Computed values

## anatase-phase TiO2 with 1 Ti replaced by Pb and 2 O replaced by F in a cell of 16 formula units, most stable configuration found, cell and ions fully relaxed, P-4m2 symmetry
r2SCAN+rVV10 results
remark: not checked against measurements
average distance from Ti to its bonded neighbors: 1.936 angstrom
ECoN(Ti): 5.8
average distance from Pb to its bonded neighbors: 2.433 angstrom
ECoN(Pb): 6

## anatase TiO2 with 1 Sb for Ti and 1 N for O in 16 formula units, lowest arrangement found, stress-free, space group Pm
r2SCAN+rVV10 results
remark: not checked against measurements
average distance from Ti to its bonded neighbors: 1.948 angstrom
smallest nearest-neighbor distance around Ti: 1.866 angstrom
ECoN(Ti): 5.9
maximum Ti displacement from the ideal position: 0.11 angstrom
average distance from Sb to its bonded neighbors: 1.983 angstrom
smallest nearest-neighbor distance around Sb: 1.949 angstrom

## α-PbO2 form of TiO2 co-doped on the Ti sublattice with 2 La and 1 W per 16 formula units, stress-free P1 structure, lowest-energy arrangement identified
r2SCAN+rVV10 results
remark: not checked against measurements; the α-PbO2-type cell is partly reconstructed; the α-PbO2-type cell's phonons weren't tested
average distance from Ti to its bonded neighbors: 1.928 angstrom
ECoN(Ti): 5.2
average distance from W to its bonded neighbors: 1.892 angstrom
ECoN(W): 5.4
average distance from La to its bonded neighbors: 2.430 angstrom
ECoN(La): 7

## periodic stack of TiO2 and ZrO2 (101) layers sharing one rutile lattice, 3/1 cation-plane stacking, zero stress, P21/c symmetry
r2SCAN+rVV10 results
remark: not checked against measurements; the rutile cell can't hold a distortion that may lower it
average distance from Ti to its bonded neighbors: 1.958 angstrom
smallest nearest-neighbor distance around Ti: 1.885 angstrom
ECoN(Ti): 5.9
maximum Ti displacement from the ideal position: 0.13 angstrom
average distance from Zr to its bonded neighbors: 2.082 angstrom
smallest nearest-neighbor distance around Zr: 2.058 angstrom

## TiO2 (anatase, 16 f.u.) with Gd on 1 of the Ti sites and 1 H in interstitial positions, cell relaxed to zero stress, most favorable configuration found, in space group Pm
r2SCAN+rVV10 results
remark: not checked against measurements
average distance from Ti to its bonded neighbors: 1.944 angstrom
ECoN(Ti): 5.8
average distance from Gd to its bonded neighbors: 2.205 angstrom
ECoN(Gd): 5.9
average distance from H to its bonded neighbors: 0.971 angstrom
ECoN(H): 1